Simulation summary

Si etch reaction in which HO2⁻(aq) cleaves the Si-Si bond of the model cluster SiH2(SiH3)-SiH3 and retains its own O-O bond, explicit solvation by 3 further H2O, 1 mol dm⁻³ etchant, by an associative mechanism / ωB97M-V/SMD//B3LYP-D4 (remark: this method missed its lab check) / Gibbs free energy of the reactant complex relative to the separated reactants at 25 °C: 23.4 kJ/mol / activation free energy from the separated reactants to the first transition state (Si–O bond formation) at 25 °C: 28.7 kJ/mol / Gibbs free energy at 25 °C of adduct intermediate Int1 referenced to the infinitely separated reactants: 19.8 kJ/mol / relative free energy of the bond-cleaved second intermediate bearing a new group on its center (25 °C, sum of isolated reactants set to zero): 52.9 kJ/mol / G_rel of the product complex (25 °C, reference: infinitely separated reactants): -67.2 kJ/mol
zincblende aluminum phosphide, Sn-on-P substitution / HSE06 (remark: a charge may not be stable; not checked against measurements) / double donor level (2+/1+) above Ev: 0.07 eV / double donor level (2+/1+) below Ec: 2.21 eV
O vacancy with added 2 F near the interface of Al2O3 on Al0.25Ga0.75N(0001), 1.1 Å inside the a-Al2O3 layer, measured from interface 2 with the N-face (000-1) of Al0.25Ga0.75N / r2SCAN (remark: one site in one model; the defect moves or rebonds away from this site; not checked against measurements) / binding energy (positive if bound) relative to 2 separate atoms of interstitial F 5.2 Å into the amorphous Al2O3 (Fermi level at mid-gap of Al0.25Ga0.75N): 2.82 eV / binding energy (positive if bound) relative to 2 separate atoms of interstitial F 5.2 Å into the amorphous Al2O3 (Fermi level at the CBM of Al0.25Ga0.75N): -0.07 eV
pristine TiN(100), MoO2Cl2 adsorbed on a full inhibitor layer of butanal (bound by butanal → C4H7O* + ½ H2; 5.6 per nm²), less one molecule per cell,, cell footprint 1.78 nm² / rev-vdW-DF2//r2SCAN+rVV10 (remark: not checked against measurements) / adsorption energy of the intact molecule, negative when bound: -1.49 eV
Si3Ge (space group P-4m2) with 4.17% of the Si atoms replaced by B (1.5×10²¹ cm⁻³), ordered alloy, periodic array of neutral dopants, site beside 4 Si, at the undoped r2SCAN lattice, site symmetry -42m, no spin-orbit coupling / TASK on r2SCAN geometries (remark: not checked against measurements; another form is close in energy, and other methods may prefer it) / energy of the conduction valley at 0.33 of the way from Γ to Z relative to the band edge (undoped host): 0.254 eV / change on doping in the energy of the conduction valley at 0.33 of the way from Γ to Z relative to the band edge: 0.086 eV
NH3-mediated Si–O bond hydrolysis in Si(OSiH3)2(OH)–OSiH3 (SiO2 cluster model) in water, explicit solvation by 3 further H2O, 1 mol dm⁻³ etchant, by an associative mechanism / ωB97M-V/C-PCM//B3LYP-D4 (remark: this method missed its lab check) / overall free-energy barrier ΔG‡ (25 °C, largest climb from the reactants or any earlier minimum): 62.6 kJ/mol / log10 of the pseudo-first-order Eyring rate constant per bond in s⁻¹ at 25 °C and 1 mol/L etchant: 1.8
gaseous Mo(CO)5(CNMe)⁺, doublet, cation of: pentacarbonyl(methyl isocyanide)molybdenum / ωB97X-D3(BJ) / maximum net Hirshfeld spin population (α − β) on one metal-bound CO: 0.09 / Hirshfeld spin population on the methyl isocyanide ligand: 0.06
HCO adsorbed on Ir(111) with an F precoverage of 11.6 nm⁻², 1.03 nm² of surface per periodic cell / r2SCAN+rVV10//rev-vdW-DF2 (remark: the same calculation in rev-vdW-DF2 missed its lab check on clean surfaces) / energy of formation from CH4(g), H2O(g) and H2(g): 0.84 eV / change in adsorption energy relative to the clean surface (positive = weaker binding): -0.35 eV